DFT results

Crystal & System & Method & Result \\
\hline
atomic O adsorbed on α-cristobalite SiO2(101) with 4.9 OCH3 per nm² & coverage 0.61 per nm², reacted: OH (with H from the surface, on C) & r²SCAN+rVV10 & shortest bond from adsorbate O to surface C 1.38 angstrom; shortest bond from adsorbate O to surface H 0.98 angstrom; shortest O-H···O hydrogen bond length, from the adsorbate's H to the acceptor 1.80 angstrom \\
atomic O adsorbed on a free sheet of graphene & coverage 0.77 per nm² & r²SCAN+rVV10 & shortest bond from adsorbate O to surface C 1.45 angstrom \\